Compound	Space group	System	Functional	Ionization energy [eV]
Ca2Al2SiO7	P21	(10-1) surface, ending in O over AlO, from the bulk band edges	r²SCAN	7.0
TaRhSn	F-43m	(100) surface, ending in half a plane of Rh over TaSn, from the bulk band edges	HSE06	5.0
Sr<sub>3</sub>CuRhO<sub>6</sub>(001) slab	C2/c	outermost layer O, subsurface SrCu, from the bulk band edges	HSE06	4.6
Ba<sub>5</sub>Sb<sub>3</sub>(0001) slab	P6<sub>3</sub>/mcm	outermost layer a half layer of Ba, subsurface Ba<sub>3</sub>Sb<sub>3</sub>, from the bulk band edges	r²SCAN+rVV10	2.0
CuCo4GaS8	F-43m	(100) surface, ending in half a plane of Cu over 2 S, from the bulk band edges	r²SCAN	5.7
C4H6ClCuN10	P2/c	(010) surface, ending in Cl over half a plane of H and 2 C, from the bulk band edges	HSE06	6.7
Zn<sub>2</sub>SnSiAs<sub>4</sub>(110) slab	I-42m	outermost layer a half layer of Zn, subsurface As, from the bulk band edges	r²SCAN	4.7
GaVO<sub>4</sub>(011) slab	Cmcm	outermost layer 3 O, subsurface O, from the bulk band edges	r²SCAN	8.7